Computed values

At the transition-state theory on rev-vdW-DF2//r2SCAN+rVV10 level, the reaction Hf(NMe2)4 → Hf(NMe2)3* + NMe2* (Hf(NMe2)4 = tetrakis(dimethylamido)hafnium) at a full inhibitor layer of bis(dimethylamino)dimethylsilane (bound by SiMe2(NMe2)2 → SiC6H17N2* + ½ H2; 1.9 per nm²) on clean (0001) surface of ruthenium (1.57 nm² cell, gas at 10 Pa) (remark: not checked against measurements; from a constrained structure, not a true saddle; the inhibitors move aside, over an unknown barrier; with estimated vibrations) shows a log10 k_fwd (k_fwd in s⁻¹, adsorbed reactant) at 250 °C of -15.7.
According to r2SCAN with HSE06 band edges, a C dopant on a N site in w-aluminium nitride (in the growth that favours it most, with chemical potentials relative to the elements of 0 eV for C and -2.87 eV for N) (remark: an unsure finite-size correction; not checked against measurements) has a defect formation energy ΔHD,q (q = +5, EF = EV) of 0.87 eV, a defect formation energy ΔHD,q (q = +4, EF = EV) of 1.00 eV and a defect formation energy ΔHD,q (q = +3, EF = EV) of 1.28 eV.
At the rev-vdW-DF2 level, the sublimation 1/2 Ta2I10(s) → TaI5(g) (molecular crystal, space group P-1, 1 formula unit per primitive cell, hypothetical packing copied from the Nb analogue) (remark: this method missed its lab check on differences between like compounds; this functional's sublimation energies depend on the pseudopotentials) shows an energy of sublimation in the static-lattice approximation of 141.0 kJ/mol and a ΔH_subl at T = 298 K of 136.1 kJ/mol.
According to LC-ωPBE-D3(BJ)/SMD//B3LYP-D4, the aqueous cleavage of the Si-H bond of Si-H on the dimer of a nine-atom cage cut from Si(100) and capped with H (a cluster model of silicon) by HF2⁻ (3 further explicit waters, etchant at 1 mol/L, associative path) (remark: this method missed its lab check) has a ΔG‡(25 °C, largest rise from reactants or any earlier minimum) of 122.3 kJ/mol and a log10 of the pseudo-first-order Eyring rate constant per bond in s⁻¹ at 25 °C and 1 mol/L etchant of -8.6.
At the r2SCAN+rVV10 level, a surface In atom (bonded to 4 O, and to F of the adsorbate; 1.4 Å below the adsorbate-free surface's top heavy atom) beside intact adsorbed SiF4 on non-crystalline InGaZnO4 carrying 6.9 OH per nm² of surface (coverage 0.86 per nm²) (remark: one small patch, and a learned potential made the glass; the surface is metastable, as it has a lower form; a bond of the surface opens) shows an In-O bond length (min) of 2.01 Å, a longest In–O bond of 2.20 Å and an In–F bond length to the adsorbate of 2.22 Å.
At the r2SCAN level, a free-standing (112) slab, 0.45 nm thick, of tetragonal niobium monoarsenide (NbAs) in I41md (4 atomic layers, unlike faces with the top one Nb-terminated) shows a signed vertical separation of layers 1 and 2 from the top after relaxation (negative: layers swapped) of -0.431 Å, a relaxed interlayer distance between layers 2 and 3 from the top of 1.946 Å and a relaxed interlayer distance between layers 3 and 4 from the top of 1.021 Å.
According to ωB97M-V//r2SCAN+rVV10, acetylacetone (enol) adsorbed on hydroxylated monoclinic HfO2(001), with 7.6 bridging OH per nm² (coverage 0.95 per nm², intact) (remark: not checked against measurements; at best metastable, as a reacted form is lower in r2SCAN+rVV10) has an E_slab+ads − E_slab − E_ads,free of -1.25 eV.
According to r2SCAN+rVV10, an adatom of Cr on free-standing monolayer 2H-MoSe2 (remark: not checked against measurements) has a neutral defect formation energy referenced to bcc Cr of 2.59 eV.